DFT results

trigonal Al₂NP (space group P3m1), -1% equibiaxial strain in (0001) / r2SCAN / total energy per atom referenced to zero strain: 2.546 meV/atom / average of the two in-plane principal stresses (tension taken as positive): -2.675 GPa
rhombohedral zirconium tantalum carbide (ZrTaC₂) (space group R3̄m) / PW91 / DOS within ~0.2 eV of EF: 0.282 states/eV per atom / average Fermi velocity: 7.254 10⁵ m/s